DFT results

At the optB88-vdW level, Ni2Sb2S3Se3 (space group R3) shows a mean atomic volume of 23.4 Å³/atom. At the DFT (r2SCAN) level, wolframite-type NiO4W shows a d_min(Ni–first shell) of 2.033 Å and a d_max from Ni to its first coordination shell of 2.064 Å.